Computed values

Task: estimate the PET-OMAD-S (machine-learned potential) result for ordered Sc0.4In0.6N(11-20) surface (R3m) (7.0 Å slab).
Answer: specific surface energy 1.47 J m-2

Q: What does rMS-RPBEl give for In2Rh(111) surface (Fm-3m) (7.2 Å slab)?
A: The specific surface energy is 0.84 J m-2.

Q: What does r²SCAN give for SnBa4P(101) surface (P4/mmm) (4.6 Å slab)?
A: The specific surface energy is 0.37 J m-2.

Q: What does HSE06 give for InMnTi2(110) surface (P4/mmm) (6.4 Å slab) (remark: doubtful: it includes the strain energy of another functional's geometry)?
A: The specific surface energy is 1.96 J m-2.

Task: estimate the HSE06 result for the (001) surface of Ti6Ru5Ir (Immm) (19.4 Å film) (remark: doubtful: it includes the strain energy of another functional's geometry).
Answer: specific surface energy 2.84 J m-2

Q: What does HSE06 give for W2Ti(001) surface (I4/mmm) (14.2 Å slab) (remark: doubtful: it includes the strain energy of another functional's geometry)?
A: The specific surface energy is 4.72 J m-2.

Task: estimate the PBEsol result for Pd4W(10-11) surface (R-3m) (7.1 Å slab).
Answer: specific surface energy 2.20 J m-2

Q: What does r2SCAN+SOC give for GaInYLa(110) surface (P4mm) (13.0 Å slab)?
A: The specific surface energy is 0.95 J m-2.

Task: estimate the HSE06 result for NiSrTeO6(11-20) surface (P312) (5.0 Å slab).
Answer: specific surface energy 0.92 J m-2

Q: What does LDA give for the (10-11) surface plane of Ba2N (dibarium nitride) (R-3m) (6.7 Å slab) (remark: doubtful: it includes the strain energy of another functional's geometry)?
A: The specific surface energy is 0.32 J m-2.

Q: What does PBEsol give for the (10-10) surface of NbIrIn (P-62m) (20.0 Å film)?
A: The specific surface energy is 2.17 J m-2.

Q: What does PBEsol give for the (100) surface of HfGeS (P4/nmm) (7.2 Å film)?
A: The specific surface energy is 1.29 J m-2.